Computed values

Q: What does PBE give for monoclinic TiTa₅C₂N₄ [Cm]?
A: The density is 12.23 g/cm³, the mean distance to the nearest neighbour is 2.088 Å, the lattice constant a is 10.45 Å, the lattice constant b is 5.872 Å, the lattice constant c is 5.236 Å and the β of the conventional cell is 119.2 °.

Task: estimate the rigid-ion Morse (force field) result for rhombohedral ordered Mg₀.₅Zn₀.₅O [R-3m] (uniaxially strained by -1% along [11-20]) (remark: without LO-TO splitting).
Answer: top optical phonon 712 cm⁻¹

Q: What does PBE give for hexagonal SrNaP [P-62m] ((0001) plane strained biaxially by -1%)?
A: The lowest optical phonon at the zone centre (negative if imaginary) is 87.68 cm⁻¹.

Q: What does PBEsol give for orthorhombic Sn₂ZrBa₃O₉ [Cmmm] (remark: doubtful)?
A: The hole mass (harmonic mean over directions) is 1.110 m_e.

Task: estimate the WC result for rhombohedral NiRuSi₄ [R-3m].
Answer: density of states within about 0.2 eV of the Fermi level 0.347 states/eV per atom

Q: What does PBE give for CdHgTe2 [P-4m2]?
A: The lowest optical phonon at the zone centre (negative if imaginary) is 17.53 cm⁻¹.

Task: estimate the PBE+U result for monoclinic V₃CoHgO₁₀ [C2/m].
Answer: energy of formation -1.86 eV per atom

Task: estimate the LDA result for InBN2 [Cm] (+3% uniaxial strain along [010]).
Answer: energy relative to the unstrained cell 14.62 meV/atom and uniaxial stress, positive in tension 13.82 GPa

Q: What does PBEsol give for pyrite-type CdS₂?
A: The lowest optical phonon at the zone centre (negative if imaginary) is 52.02 cm⁻¹, the mean electronic relative permittivity is 8.044, the long-wavelength refractive index (mean over directions) is 2.836 and the birefringence (extraordinary less ordinary index) is 0.000.

Q: What does PBE+D3(BJ) give for BiSb7Te12 [R3m] (+2% biaxial strain in the (0001) plane, other dimensions held)?
A: The mean distance to the nearest neighbour is 3.057 Å, the shortest distance from Bi to its first shell of neighbours is 3.109 Å and the longest distance from Bi to its first shell of neighbours is 3.217 Å.

Q: What does PET-MAD-S 1.6 (machine-learned potential) give for monoclinic Al₃B₅N₄As₄ [Cm]?
A: The energy of formation is -0.29 eV per atom.

Task: estimate the PBEsol result for cubic ordered Sn₀.₈₇₅Si₀.₁₂₅ [P-43m].
Answer: shear modulus (Hill average) 24.57 GPa, Young's modulus (Hill average) 62.64 GPa, elastic constant C11 69.99 GPa, elastic constant C12 34.45 GPa and elastic constant C44 30.54 GPa

Q: What does PET-OMat-S (machine-learned potential) give for orthorhombic AlGaIn₂Sb₄ [Fmm2]?
A: The volume is 33.2 Å³ per atom.

Task: estimate the PBEsol result for CuPt-ordered InP₀.₅As₀.₅ [R3m].
Answer: bulk modulus 59 GPa

Q: What does PBE give for rhombohedral TaNa₂AsO₆ [R-3]?
A: The volume is 10.9 Å³ per atom.

Q: What does HSE06 give for trigonal CrMo₂Hf₃N₆ [P3m1] (remark: not the ground state)?
A: The largest spin moment on one atom is 2.288 μB.